Calculated properties

- rhombohedral Br6Ca2KTl (#146): PBEsol absorption edge at α = 10 μm⁻¹ 4.367 eV, optical reflectance for 589 nm light 11.28 %, index of refraction n for 589 nm light 2.011, extinction coefficient k at 589 nm 0.000, index of refraction n for 193 nm light 1.613, extinction coefficient k at 193 nm 1.351
- tetragonal Pb2S4SnZn (#123): r2SCAN absorption edge at α = 10 μm⁻¹ 1.729 eV, optical reflectance for 589 nm light 45.98 %, index of refraction n for 589 nm light 4.840, extinction coefficient k at 589 nm 1.317, index of refraction n for 193 nm light 1.145, extinction coefficient k at 193 nm 1.819
- orthorhombic aluminium tetraoxycarbide (#36), uniaxial [100] strain of -1%: v2-sregTM absorption edge at α = 10 μm⁻¹ 5.219 eV, optical reflectance for 589 nm light 9.255 %, index of refraction n for 589 nm light 1.875, extinction coefficient k at 589 nm 0.000, index of refraction n for 193 nm light 2.457, extinction coefficient k at 193 nm 0.764 [lab value: unstrained Al4CO4 (orthorhombic): refractive index = 1.985 (at 589 nm, least principal value)]
- trigonal BiBrPo (#156), ε = +3% along [11-20], all other strain components zero: rev-vdW-DF2 absorption edge at α = 10 μm⁻¹ 1.544 eV, optical reflectance for 589 nm light 48.35 %, index of refraction n for 589 nm light 4.880, extinction coefficient k at 589 nm 1.794, index of refraction n for 193 nm light 0.787, extinction coefficient k at 193 nm 0.764
- cubic PbZrO3 (Pm-3m): evGW0@r2SCAN absorption edge at α = 10 μm⁻¹ 3.760 eV, optical reflectance for 589 nm light 19.32 %, index of refraction n for 589 nm light 2.568, extinction coefficient k at 589 nm 0.000, index of refraction n for 193 nm light 2.602, extinction coefficient k at 193 nm 1.675 [lab value: PbZrO3 (Pbam): refractive index = 2.16 (at 589 nm, least principal value)]
- cubic Cu3La3Sb4 (#220): HSE06 absorption edge at α = 10 μm⁻¹ 1.347 eV, optical reflectance for 589 nm light 54.42 %, index of refraction n for 589 nm light 4.615, extinction coefficient k at 589 nm 2.996, index of refraction n for 193 nm light 1.175, extinction coefficient k at 193 nm 2.375
- trigonal Bi2N2O2Si (#164), cell parameters taken from Bi2CN2O2: GW (G0W0 from r2SCAN) absorption edge at α = 10 μm⁻¹ 2.018 eV, optical reflectance for 589 nm light 28.61 %, index of refraction n for 589 nm light 3.193, extinction coefficient k at 589 nm 0.554, index of refraction n for 193 nm light 2.560, extinction coefficient k at 193 nm 1.582
- orthorhombic BiCu2LaO2Se2 (#35), cell parameters taken from LaCu2BiO2Te2: HSE06 absorption edge at α = 10 μm⁻¹ 2.043 eV, optical reflectance for 589 nm light 32.03 %, index of refraction n for 589 nm light 3.508, extinction coefficient k at 589 nm 0.568, index of refraction n for 193 nm light 2.200, extinction coefficient k at 193 nm 1.926
- monoclinic BaO4Sr (#12): evGW@r2SCAN absorption edge at α = 10 μm⁻¹ 7.247 eV, optical reflectance for 589 nm light 7.335 %, index of refraction n for 589 nm light 1.743, extinction coefficient k at 589 nm 0.000, index of refraction n for 193 nm light 1.953, extinction coefficient k at 193 nm 0.000
- rhombohedral BiLaO6SrZr (#146): HSE06 absorption edge at α = 10 μm⁻¹ 5.146 eV, optical reflectance for 589 nm light 11.69 %, index of refraction n for 589 nm light 2.039, extinction coefficient k at 589 nm 0.000, index of refraction n for 193 nm light 2.714, extinction coefficient k at 193 nm 0.628
- CaBi2TiO6 (R3): HSE06 absorption edge at α = 10 μm⁻¹ 4.098 eV, optical reflectance for 589 nm light 17.14 %, index of refraction n for 589 nm light 2.413, extinction coefficient k at 589 nm 0.000, index of refraction n for 193 nm light 2.406, extinction coefficient k at 193 nm 1.429
- Na3SF (Pm-3m): evGW@r2SCAN absorption edge at α = 10 μm⁻¹ 6.157 eV, optical reflectance for 589 nm light 6.106 %, index of refraction n for 589 nm light 1.656, extinction coefficient k at 589 nm 0.000, index of refraction n for 193 nm light 2.092, extinction coefficient k at 193 nm 0.195
- trigonal As2Ba3S8 (#164), (0001) plane strained biaxially by +1.5%: LDA absorption edge at α = 10 μm⁻¹ 2.855 eV, optical reflectance for 589 nm light 22.71 %, index of refraction n for 589 nm light 2.812, extinction coefficient k at 589 nm 0.145, index of refraction n for 193 nm light 1.982, extinction coefficient k at 193 nm 2.057
- cubic C2N4Si (#224), (111) plane strained biaxially by +2.4%: r2SCAN absorption edge at α = 10 μm⁻¹ 4.896 eV, optical reflectance for 589 nm light 6.885 %, index of refraction n for 589 nm light 1.712, extinction coefficient k at 589 nm 0.000, index of refraction n for 193 nm light 1.709, extinction coefficient k at 193 nm 1.230
- Pb4SnSeTe4 (I4/mmm): HSE06 absorption edge at α = 10 μm⁻¹ 1.434 eV, optical reflectance for 589 nm light 61.17 %, index of refraction n for 589 nm light 6.390, extinction coefficient k at 589 nm 3.350, index of refraction n for 193 nm light 1.157, extinction coefficient k at 193 nm 1.233
- tausonite (strontium titanium trioxide), shear strain of +3% between the [001] and [110] directions: r2SCAN absorption edge at α = 10 μm⁻¹ 3.052 eV, optical reflectance for 589 nm light 19.01 %, index of refraction n for 589 nm light 2.546, extinction coefficient k at 589 nm 0.000, index of refraction n for 193 nm light 1.633, extinction coefficient k at 193 nm 0.816 [lab value: unstrained SrTiO3 (cubic perovskite, Pm-3m): refractive index = 2.38 (single crystal, n0)]
- trigonal bismuth selenide bromide (#156): r2SCAN+rVV10 absorption edge at α = 10 μm⁻¹ 2.550 eV, optical reflectance for 589 nm light 31.86 %, index of refraction n for 589 nm light 3.582, extinction coefficient k at 589 nm 0.183, index of refraction n for 193 nm light 0.644, extinction coefficient k at 193 nm 1.689
- orthorhombic diyttrium trisulfide (#70): HSE06 absorption edge at α = 10 μm⁻¹ 3.561 eV, optical reflectance for 589 nm light 17.78 %, index of refraction n for 589 nm light 2.458, extinction coefficient k at 589 nm 0.000, index of refraction n for 193 nm light 2.580, extinction coefficient k at 193 nm 1.323 [lab value: Y2S3 (P21/m): refractive index = 2.61 (at 589 nm)]
- tetragonal Cs3FH2 (#139): HSE06 absorption edge at α = 10 μm⁻¹ 3.884 eV, optical reflectance for 589 nm light 6.027 %, index of refraction n for 589 nm light 1.651, extinction coefficient k at 589 nm 0.000, index of refraction n for 193 nm light 1.478, extinction coefficient k at 193 nm 0.489
- trigonal sodium aluminum double tungstate (#164): r2SCAN absorption edge at α = 10 μm⁻¹ 5.193 eV, optical reflectance for 589 nm light 10.54 %, index of refraction n for 589 nm light 1.961, extinction coefficient k at 589 nm 0.000, index of refraction n for 193 nm light 1.793 [lab value: NaAlW2O8 (orthorhombic): refractive index = 1.702 (at 589 nm, greatest principal value)]
- Rb2SnH5F (I4mm), +2.25% uniaxial strain along [100]: mBJ absorption edge at α = 10 μm⁻¹ 6.907 eV, optical reflectance for 589 nm light 4.020 %, index of refraction n for 589 nm light 1.502, extinction coefficient k at 589 nm 0.000, index of refraction n for 193 nm light 1.809, extinction coefficient k at 193 nm 0.036
- tetragonal SSeTe2Zn4 (#121): HSE06 absorption edge at α = 10 μm⁻¹ 3.421 eV, optical reflectance for 589 nm light 24.23 %, index of refraction n for 589 nm light 2.936, extinction coefficient k at 589 nm 0.093, index of refraction n for 193 nm light 2.322, extinction coefficient k at 193 nm 2.530
- cubic GeO3Sn (#221): rev-vdW-DF2+U absorption edge at α = 10 μm⁻¹ 2.915 eV, optical reflectance for 589 nm light 26.04 %, index of refraction n for 589 nm light 3.084, extinction coefficient k at 589 nm 0.000, index of refraction n for 193 nm light 0.763, extinction coefficient k at 193 nm 1.159
- defect chalcopyrite manganese selenogallate: HSE06 absorption edge at α = 10 μm⁻¹ 3.623 eV, optical reflectance for 589 nm light 19.52 %, index of refraction n for 589 nm light 2.583, extinction coefficient k at 589 nm 0.000, index of refraction n for 193 nm light 2.442, extinction coefficient k at 193 nm 1.748